First-principles data

| formula | space group | system | method | remark | result |
|---|---|---|---|---|---|
| Zr6TiGeO16 | C2 | (001)-plane biaxial strain: -1.2% | DFT (r2SCAN) | - | volume 11 Å³/atom |
| In5Al2P2As5 | R3m | under uniaxial strain of +2% in the [0001] direction | GFN1-xTB (tight binding) | - | volume 26 Å³/atom |
| zinc blende Si0.5Ge0.5 | - | under uniaxial strain of +1% in the [111] direction | DFT-LDA | - | calculated minimum direct band gap 1.265 eV |
| NbSiC2 | R3m | - | PET-OMat-S (machine-learned potential) | - | volume 12 Å³/atom |
| AlPb2NbO6 | Pmm2 | - | DFT-LDA | doubtful: it includes the strain energy of another functional's geometry | enthalpy of formation -2.5 eV atom⁻¹ |
| Eu3VB7 | Cmcm | - | PBE+U | - | net magnetization 1.9 μ_B/atom |
| Ta3Zn | Pmm2 | - | DFT (r2SCAN) | doubtful: it includes the strain energy of another functional's geometry | enthalpy of formation 0.2 eV atom⁻¹ |
| Ge4SSeTe2 | Pm | - | PET-MAD-S 1.6 (machine-learned potential) | - | enthalpy of formation -0.1 eV atom⁻¹ |
| ZrTiSiGe | Pm | - | RPBE | - | volume 18 Å³/atom |
| rock-salt MgS | Fm-3m | +1% biaxial strain in the (001) plane | B3LYP | - | calculated minimum direct band gap 5.282 eV |
| CoMg3O4 | Pm | - | rigid-ion Morse (force field) | - | volume 12 Å³/atom |
| SrLa2TiO6 | R32 | - | DFT (PBEsol) | - | effective mass of electrons 0.97 m₀ |
| GeSi2N4 | Cc | under uniaxial strain of -2% in the [001] direction | GFN1-xTB (tight binding) | - | volume 11 Å³/atom |
| Ru4Rh2CoIrAl8 | Cmmm | - | SevenNet-l3i5 (machine-learned potential) | without LO-TO splitting | highest phonon wavenumber at q = 0 (without LO–TO splitting) 414 1/cm |
| PbAl2B2O7 | R32 | - | DFT (r2SCAN) | - | effective mass of electrons 1.66 m₀ |
| SrZnO2 | P4/mmm | - | MACE-MPA-0 (machine-learned potential) | - | softest optical mode frequency at q = 0 (negative if unstable) -227.9 1/cm |